## PdNiSn (P-62m), (10-10) surface, 18.4 Å film
GGA-PBEsol results
work function: 4.74 eV

## (100)-oriented HfAu4Ga surface (Cmmm), 7.3 Å slab
GGA-PBEsol results
theoretical band gap: 0.00 eV

## Ta2NbMoTe8 (Imm2), P-on-Te substitution (site 4 of 4), P doping level: 3.12%
r²SCAN+rVV10 results
lattice constant a: 3.654 Å
lattice constant b: 27.35 Å
lattice constant c: 6.339 Å
mean distance from the doped site to its 3 nearest neighbours: 2.417 Å
change in volume per atom: -0.486 %

## Ga2Al3N3P2 (R3m), Ge-on-P substitution (next to 1 Al and 3 Ga), 1 of 8 replaced
optB86b-vdW results
density of states within about 0.4 eV of the Fermi level: 0.113 states/eV per atom